r2SCAN+rVV10 run on RbKBe2Cl6 (C2/c) finished: magnitude of e²qQ/h at the K site = 1.31 MHz, highest ν_NQR(K) = 0.720 MHz, principal component of the electric field gradient at the beryllium site = 0.98 ×10²¹ V/m², beryllium electric field gradient (EFG) asymmetry parameter = 0.06, magnitude of e²qQ/h at the Be site = 1.25 MHz, highest ν_NQR(Be) = 0.625 MHz
DFT-r2SCAN run on Co2NiGa (Cmcm) finished: magnitude of e²qQ/h at the Ni site = 6.68 MHz, highest ν_NQR(Ni) = 3.41 MHz, principal component of the electric field gradient at the gallium site = -1.02 ×10²¹ V/m², gallium electric field gradient (EFG) asymmetry parameter = 1, magnitude of e²qQ/h at the Ga site = 4.21 MHz, highest ν_NQR(Ga) = 2.43 MHz
DFT-r2SCAN run on Y2Rh3Ge (R-3m) finished: magnitude of e²qQ/h at the Ge site = 31.1 MHz, highest ν_NQR(Ge) = 5.19 MHz
DFT-r2SCAN run on CaNi2Rh3 (P6/mmm) finished: magnitude of e²qQ/h at the Ni site = 5.11 MHz, highest ν_NQR(Ni) = 2.55 MHz, principal component of the electric field gradient at the rhodium site = 3.03 ×10²¹ V/m², rhodium electric field gradient (EFG) asymmetry parameter = 0.44
DFT-r2SCAN run on Mg2Pt5B (I4mm) finished: magnitude of e²qQ/h at the B site = 1.33 MHz, highest ν_NQR(B) = 0.667 MHz
r2SCAN+U run on Mn2ScO6 (P-31m) finished: magnitude of e²qQ/h at the Sc site = 5.20 MHz, highest ν_NQR(Sc) = 1.11 MHz, principal component of the electric field gradient at the oxygen site = -4.73 ×10²¹ V/m², oxygen electric field gradient (EFG) asymmetry parameter = 0.35, magnitude of e²qQ/h at the O site = 2.93 MHz, highest ν_NQR(O) = 0.858 MHz
DFT-r2SCAN run on Mn4CoZnN2 (P-6m2) finished: magnitude of e²qQ/h at the Zn site = 16.6 MHz, highest ν_NQR(Zn) = 4.99 MHz, principal component of the electric field gradient at the nitrogen site = -0.96 ×10²¹ V/m², nitrogen electric field gradient (EFG) asymmetry parameter = 0.25, magnitude of e²qQ/h at the N site = 0.474 MHz, highest ν_NQR(N) = 0.385 MHz
DFT-r2SCAN run on BaGaO(BO3) (Pccn) finished: magnitude of e²qQ/h at the Ga site = 11.9 MHz, highest ν_NQR(Ga) = 6.27 MHz, principal component of the electric field gradient at the boron site = 2.53 ×10²¹ V/m², boron electric field gradient (EFG) asymmetry parameter = 0.30, magnitude of e²qQ/h at the B site = 2.48 MHz, highest ν_NQR(B) = 1.26 MHz
DFT-r2SCAN run on Mn2Pt5Ga (Pbam) finished: magnitude of e²qQ/h at the Ga site = 19.6 MHz, highest ν_NQR(Ga) = 9.80 MHz
r2SCAN+rVV10 run on L-cysteine form I (C3H7NO2S) finished: magnitude of e²qQ/h at the S site = 38.0 MHz, highest ν_NQR(S) = 20.6 MHz
DFT-r2SCAN run on SrHfTeO6 (P-31c) finished: magnitude of e²qQ/h at the Hf site = 1571 MHz, highest ν_NQR(Hf) = 337 MHz, principal component of the electric field gradient at the tellurium site = 0.92 ×10²¹ V/m², tellurium electric field gradient (EFG) asymmetry parameter = 0.00, principal component of the electric field gradient at the oxygen site = 9.98 ×10²¹ V/m², oxygen electric field gradient (EFG) asymmetry parameter = 0.16
r2SCAN+rVV10 run on BaSe2S (Cc) finished: magnitude of e²qQ/h at the S site = 39.0 MHz, highest ν_NQR(S) = 20.2 MHz
DFT-r2SCAN run on InTiS2 (R-3m) finished: magnitude of e²qQ/h at the Ti site = 12.8 MHz, highest ν_NQR(Ti) = 2.75 MHz, principal component of the electric field gradient at the sulfur site = 2.30 ×10²¹ V/m², sulfur electric field gradient (EFG) asymmetry parameter = 0.00, magnitude of e²qQ/h at the S site = 3.86 MHz, highest ν_NQR(S) = 1.93 MHz
DFT-r2SCAN run on ThZnAsN (R-3m) finished: magnitude of e²qQ/h at the Zn site = 7.88 MHz, highest ν_NQR(Zn) = 2.36 MHz, principal component of the electric field gradient at the arsenic site = 1.12 ×10²¹ V/m², arsenic electric field gradient (EFG) asymmetry parameter = 0.00, magnitude of e²qQ/h at the As site = 8.46 MHz, highest ν_NQR(As) = 4.23 MHz
DFT-r2SCAN run on LaNiRhSnAs (P4/nmm) finished: magnitude of e²qQ/h at the Ni site = 6.87 MHz, highest ν_NQR(Ni) = 3.44 MHz, principal component of the electric field gradient at the rhodium site = -2.38 ×10²¹ V/m², rhodium electric field gradient (EFG) asymmetry parameter = 0.00, principal component of the electric field gradient at the tin site = -2.30 ×10²¹ V/m², tin electric field gradient (EFG) asymmetry parameter = 0.00
r2SCAN+U run on YFeSbO6 (P312) finished: magnitude of e²qQ/h at the Sb site = 100 MHz, highest ν_NQR(Sb) = 30.0 MHz, principal component of the electric field gradient at the oxygen site = -9.19 ×10²¹ V/m², oxygen electric field gradient (EFG) asymmetry parameter = 0.62, magnitude of e²qQ/h at the O site = 5.69 MHz, highest ν_NQR(O) = 1.60 MHz
r2SCAN+rVV10 run on CsRbCd2Sb2 (P-3m1) finished: magnitude of e²qQ/h at the Sb site = 241 MHz, highest ν_NQR(Sb) = 72.3 MHz
DFT-r2SCAN run on Mg2ZrNb3N6 (C2/m) finished: magnitude of e²qQ/h at the Zr site = 10.6 MHz, highest ν_NQR(Zr) = 3.02 MHz
r2SCAN+rVV10 run on KSbPo2 (C2/c) finished: magnitude of e²qQ/h at the Sb site = 163 MHz, highest ν_NQR(Sb) = 43.5 MHz, principal component of the electric field gradient at the polonium site = 107 ×10²¹ V/m², polonium electric field gradient (EFG) asymmetry parameter = 0.90
DFT-r2SCAN run on Zr2Ni2Zn (P4/mbm) finished: magnitude of e²qQ/h at the Ni site = 22.3 MHz, highest ν_NQR(Ni) = 11.2 MHz, principal component of the electric field gradient at the zinc site = 4.38 ×10²¹ V/m², zinc electric field gradient (EFG) asymmetry parameter = 0.00, magnitude of e²qQ/h at the Zn site = 12.9 MHz, highest ν_NQR(Zn) = 3.88 MHz
DFT-r2SCAN run on Ca2AuO2Cl (R-3m) finished: magnitude of e²qQ/h at the O site = 6.16 MHz, highest ν_NQR(O) = 1.85 MHz, principal component of the electric field gradient at the chlorine site = 1.60 ×10²¹ V/m², chlorine electric field gradient (EFG) asymmetry parameter = 0.00, magnitude of e²qQ/h at the Cl site = 3.16 MHz, highest ν_NQR(Cl) = 1.58 MHz
DFT-r2SCAN run on La2CuAl (Imm2) finished: magnitude of e²qQ/h at the Al site = 4.84 MHz, highest ν_NQR(Al) = 1.33 MHz
r2SCAN+rVV10 run on LaGdH2I4 (P-6m2) finished: magnitude of e²qQ/h at the Gd site = 182 MHz, highest ν_NQR(Gd) = 91.2 MHz
DFT-r2SCAN run on Ba2Pd4InGe3 (P-4m2) finished: magnitude of e²qQ/h at the In site = 32.8 MHz, highest ν_NQR(In) = 5.47 MHz